Simulation summary

BePbPAs [I212121]; DFT (LDA); computed band gap 0.00 eV
Cd2Be2SeTe3 [P3m1]; hybrid DFT (HSE06); computed band gap 1.51 eV
ordered Mo$_{0.25}$W$_{0.75}$ [Immm, No. 71]; DFT (LDA); computed band gap 0.00 eV
Ga$_3$NO$_3$ [R-3m, No. 166]; hybrid DFT (HSE06); computed band gap 3.45 eV